formula & symmetry & functional & density [g/cc] & mean nearest-neighbour (NN) spacing [angstrom] & a [angstrom] & c [angstrom] & average distance from the Ga site to its 6 nearest neighbors [angstrom] \\
\hline
GaGe & I-4m2 & GGA-PBEsol & 6.469 & 2.651 & 5.115 & 2.793 & 2.699 \\